Within PBEsol on r2SCAN geometries, dissolved Ag in tantalum hemicarbide (space group P-3m1) (Δμi ≤ 0 and vacancy E_f ≥ 0 as the only bounds on the rich limits, no limits from other compounds) (remark: the same calculation in r2SCAN missed its lab check) is found to have an equilibrium activation energy for diffusion by the Ta vacancy mechanism, relative to its most stable site (Ta-rich limit) of 7.74 eV and an equilibrium activation energy for diffusion by the Ta vacancy mechanism, relative to its most stable site (C-rich limit) of 6.74 eV.

Within optB86b-vdW on r2SCAN geometries, dissolved Mo in tantalum disilicide (space group P6222) (Δμi ≤ 0 and vacancy E_f ≥ 0 as the only bounds on the rich limits, no limits from other compounds) (remark: the same calculation in r2SCAN missed its lab check; this route is in doubt) is found to have an equilibrium activation energy for diffusion by the Ta vacancy mechanism, relative to its most stable site (Ta-rich limit) of 8.46 eV and an equilibrium activation energy for diffusion by the Ta vacancy mechanism, relative to its most stable site (Si-rich limit) of 7.10 eV.

Dissolved Mn in ditantalum nitride (space group P-31m) (Δμi ≤ 0 and vacancy E_f ≥ 0 as the only bounds on the rich limits, no limits from other compounds) was studied in PBEsol on r2SCAN geometries (remark: the same calculation in r2SCAN missed its lab check), where its equilibrium activation energy for diffusion by the Ta vacancy mechanism, relative to its most stable site (Ta-rich limit) equals 5.53 eV and its equilibrium activation energy for diffusion by the Ta vacancy mechanism, relative to its most stable site (N-rich limit) equals 3.94 eV.

Dissolved Ru in Ta4N3 (space group I4/mmm) (ordered structure, rich conditions bounded by elemental reservoirs or zero-cost vacancies, competing compounds excluded) was studied in PBEsol on r2SCAN geometries (remark: the same calculation in r2SCAN missed its lab check), where its equilibrium activation energy for diffusion by the Ta vacancy mechanism, relative to its most stable site (Ta-rich limit) equals 4.71 eV and its equilibrium activation energy for diffusion by the Ta vacancy mechanism, relative to its most stable site (N-rich limit) equals 3.70 eV.

Dissolved Ni in tantalum nitride (space group P-6m2) (Δμi ≤ 0 and vacancy E_f ≥ 0 as the only bounds on the rich limits, no limits from other compounds) was studied in r2SCAN (remark: this method missed its lab check; this route is in doubt), where its equilibrium activation energy for diffusion by the Ta vacancy mechanism, relative to its most stable site (Ta-rich limit) equals 5.98 eV and its equilibrium activation energy for diffusion by the Ta vacancy mechanism, relative to its most stable site (N-rich limit) equals 3.33 eV.

Dissolved Mo in tantalum carbide (space group Fm-3m) (Δμi ≤ 0 and vacancy E_f ≥ 0 as the only bounds on the rich limits, no limits from other compounds) was studied in optB86b-vdW on r2SCAN geometries (remark: the same calculation in r2SCAN missed its lab check; this route is in doubt), where its equilibrium activation energy for diffusion by the Ta vacancy mechanism, relative to its most stable site (Ta-rich limit) equals 8.06 eV and its equilibrium activation energy for diffusion by the Ta vacancy mechanism, relative to its most stable site (C-rich limit) equals 7.46 eV.